DFT results

crystal; symmetry; system; theory; remark; surface formation energy [J/m²]
ZnCN₂; R-3m; (10-10) face, 9.3 Å film; PET-MAD-S 1.6+D3(BJ) (machine-learned potential); -; 1.01
TiNi3Al4; I4/mmm; (100) surface, 7.7 Å film; HSEsol; doubtful: it includes the strain energy of another functional's geometry; 1.95
Mg₂InBi; Pmmn; (001) face, 10.5 Å film; PBEsol; -; 0.40
Mg2Ga; P63/mmc; (0001) surface, 14.4 Å film; HSE06; doubtful: it includes the strain energy of another functional's geometry; 0.59
Mn₂FeCo; R3m; (11-20) face, 7.3 Å film; PBEsol; doubtful; 3.18
Zr₂PtPdGa₂; P-6m2; (11-20) face, 8.9 Å film; MACE-MPA-0 (machine-learned potential); -; 1.62
Y₃ScC₂Se₂; P3m1; (11-20) face, 3.7 Å film; PET-MAD-S 1.6 (machine-learned potential); -; 1.01
Cs₂HgClBr₃; Immm; (100) face, 8.2 Å film; LDA; doubtful: it includes the strain energy of another functional's geometry; 0.22
Ca₃AgIn₂; P4/mmm; (110) face, 7.8 Å film; vdW-DF3-opt2; doubtful: it includes the strain energy of another functional's geometry; 0.76
CaLa; P4/nmm; (110) face, 7.9 Å film; MACE-MPA-0 (machine-learned potential); -; 0.55
HfCrRuAl; F-43m; (110) surface, 11.0 Å film; mBEEF; doubtful: it includes the strain energy of another functional's geometry; 2.37
Rh₅Si₃; Pbam; (010) face, 15.2 Å film; LDA; doubtful: it includes the strain energy of another functional's geometry; 2.61
Sr₃Rh₄Zn₂; C2/m; (001) face, 8.3 Å film; r2SCAN; -; 1.04
YPtNi; P-62m; (10-10) face, 17.6 Å film; PBEsol; -; 1.78
ScAsS; P4/nmm; (100) face, 7.3 Å film; PBEsol; -; 0.81
RbCuO₂; Cmcm; (100) face, 7.3 Å film; SevenNet-l3i5 (machine-learned potential); -; 0.22
MgHg₂S₃; Cmc2₁; (100) face, 6.1 Å film; PBEsol; -; 0.25
ordered MgS₀.₈Se₀.₂; I4/mmm; (100) face, 5.6 Å film; rSCAN; doubtful: it includes the strain energy of another functional's geometry; 1.09
LaPt₂Ge; Pnma; (100) face, 7.6 Å film; HSE06; doubtful: it includes the strain energy of another functional's geometry; 1.42
SrPd₂In; P6₃/mmc; (10-10) face, 7.9 Å film; HSE06; doubtful: it includes the strain energy of another functional's geometry; 1.03
LaRhIn; P-62m; (10-10) surface, 13.1 Å film; r2SCAN; -; 1.06
NbIr4Al5; P4/mmm; (101) surface, 8.7 Å film; PBEsol; -; 2.81
TiTa₂Ru₄Al; R-3m; (11-20) face, 4.3 Å film; r2SCAN; -; 2.55
CaYAuSn; F-43m; (110) face, 10.3 Å film; optB88-vdW; doubtful: it includes the strain energy of another functional's geometry; 0.81
MgAgZn₂; I-4m2; (100) face, 6.1 Å film; HSE06; doubtful: it includes the strain energy of another functional's geometry; 0.87
Y₃NiIn₂Ga₃; P-62m; (10-10) face, 18.4 Å film; MACE-MPA-0 (machine-learned potential); -; 0.81
SrCu₂In₅; C2/m; (010) face, 7.8 Å film; MACE-MPA-0 (machine-learned potential); -; 0.61
AgZnGaSe₃; Cm; (010) face, 4.0 Å film; r2SCAN; -; 0.28
Ti3Au4Al; I4/mmm; (100) surface, 6.6 Å film; PBEsol; -; 1.57
Ba4SnP; P4/mmm; (101) surface, 18.2 Å film; SCAN+rVV10; doubtful: it includes the strain energy of another functional's geometry; 0.43
VIr₂Al₈; Immm; (001) face, 11.1 Å film; MACE-MPA-0 (machine-learned potential); -; 1.76
CoAgCu₄; P4mm; (110) face, 5.5 Å film; PBEsol; -; 1.71